[r2SCAN meta-GGA] Pb₃SnSTe₃ (R3m): density = 7.488 g/cm³, mean distance to the nearest neighbour = 3.136 Å, lattice constant a = 4.492 Å, lattice constant c = 43.98 Å, mean distance from the Sn site to its 6 nearest neighbours = 3.177 Å
[GGA-PBEsol] ordered In₀.₈₇₅Al₀.₁₂₅ (P-6m2): density = 6.980 g/cm³, mean distance to the nearest neighbour = 3.233 Å, lattice constant a = 6.513 Å, lattice constant c = 5.379 Å, mean distance from the In site to its 12 nearest neighbours = 3.271 Å
[r2SCAN meta-GGA] Ta₃Mo (Cmmm): lattice constant a = 6.570 Å, lattice constant b = 13.02 Å, lattice constant c = 3.243 Å, density = 15.29 g/cm³, mean distance to the nearest neighbour = 2.811 Å
[AM05] CaGa2SiN4 (I-42m), at 3 GPa: computed smallest direct gap = 2.293 eV
[r²SCAN+rVV10] Hf₃TiC₂N₂ (Pmm2), at the lattice parameters of Hf₃ZrC₂N₂: density of states within about 0.2 eV of the Fermi level = 0.226 states/eV per atom
[SevenNet-0 (machine-learned potential)] NiSnIn (Imma): lowest optical phonon at the zone centre (negative if imaginary) = -69.47 cm⁻¹
[GGA-PBEsol] Sb₃S₂ (R-3m): density of states within about 0.2 eV of the Fermi level = 0.593 states/eV per atom
[HSE06 hybrid DFT] SnTi₂CGe₂ (I-4m2) (remark: doubtful: it relaxed to a cell whose proportions differ from the given one's by over 8%): density of states within about 0.2 eV of the Fermi level = 0.355 states/eV per atom
[HSE06 hybrid DFT] K2NiF4-type dibarium stannate, +1% [001] uniaxial strain: mean transverse strain = -0.281 %
[DFT-LDA] CrB-type YGe (Cmcm) (remark: doubtful: it includes the strain energy of another functional's geometry): formation energy = -0.98 eV/atom
[HISS] Hg₃ZnSe₂Te₂ (Amm2): computed band gap = 0.58 eV
[r²SCAN+rVV10] RbNiPF6 (P3): volume = 15.8 Å³/atom
[r2SCAN meta-GGA] TiNb2Mo3 (Cmm2), +1.2% biaxial strain in the (100) plane: lattice constant a = 3.165 Å, lattice constant b = 4.595 Å, lattice constant c = 13.83 Å, density = 8.611 g/cm³, mean distance to the nearest neighbour = 2.733 Å, shortest distance from Mo to its first shell of neighbours = 2.697 Å
[PET-OMAD-S (machine-learned potential)] caesium bromide (P6₃/mmc), initial space group P63/mmc: bulk modulus = 12 GPa [measured: CsBr (CsCl type, Pm-3m): bulk modulus 15.5 GPa]
[GGA-PBEsol] KNaAu₂S₂ (Amm2): transverse speed of sound in a polycrystal = 1.067 km/s, elastic Debye temperature = 121.5 K
[r2SCAN meta-GGA] CdHg₂In₃Sb₃S₃ (Cm) (remark: without LO-TO splitting): highest zone-center phonon = 286 cm-1